Calculated properties

With r2SCAN, we obtain for monoclinic SrAu2GeS2Se2 (C2) (remark: without LO-TO splitting) a highest phonon wavenumber at q = 0 (without LO–TO splitting) of 375 cm^-1.
With LDA, we obtain for tetragonal CsLiZnO2 (I-4m2) a ΔE_f of -1.9 eV atom⁻¹.
With PET-OMat-S+D3(BJ) (machine-learned potential), we obtain for rhombohedral ZnIn2GeO6 (R-3) a frequency of the lowest Γ-point optical mode (negative values denote imaginary frequencies) of 105.5 cm^-1, an average κ_L at 300 K of 2.928 W/(m K), a 300 K lattice thermal conductivity (LTC) transverse to the c axis of 3.022 W/(m K), a lattice thermal conductivity in the c direction at 300 K of 2.740 W/(m K) and a mean phonon thermal conductivity κ_ph at 300 K, excluding phonon-isotope scattering of 2.934 W/(m K).
Calculations on rhombohedral Mg4ZnO5 (R-3m) ((0001)-plane biaxial strain: +1.6%) with mBJ yield a calculated minimum direct band gap of 5.221 eV.